Calculated properties

With PBEsol, we obtain for CoPdAgIn intermetallic [Pmmm] (shear strain of +4.5% between the [001] and [010] directions) (remark: doubtful: it relaxed to a cell whose proportions differ from the given one's by over 8%; without LO-TO splitting) a top zone-centre optical mode of 214 cm-1. With r2SCAN, we obtain for Zr2InAl [Cmmm] an intrinsic resistivity at 300 K of 20.5 μΩ·cm.